Calculated properties

## NbFeNiO4F2 (Pm)
r2SCAN+U results
largest on-site spin moment (sphere-integrated): 3.93 μB

## GaPd2U (Pnma)
r2SCAN results
largest on-site spin moment (sphere-integrated): 2.46 μB
min E(other magnetic orders) − min E(altermagnetic orders): -8.4 meV per magnetic atom